First-principles data

DD-PBE0 on HSE06 geometries run on monoclinic ZrO2 (space group P21/c), C on O's site next to Cl on O's site, charge -2, spin 1/2, on the O site with 4 Zr at a mean 2.21 Å and the O site with 3 Zr at a mean 2.09 Å, about C1 symmetry, nucleus: Zr with 7 O at 2.02 to 2.31 Å, 3.27 Å from the atom with the most spin (remark: hardly checked against measurements for such a metal; the orbital term is left out, and may be large; the isotropic part lacks core polarization) finished: axial hyperfine parameter b of ⁹¹Zr (defined by A∥ = a + 2b) = -0.67 MHz